{"formula": "monoclinic manganese titanium sulfide (MnTi2S6)", "sg": "C2/m", "xc": "r2SCAN+rVV10", "d_NN(Mn–S) [Å]": 2.35, "d_NN(Ti–S) [Å]": 2.41}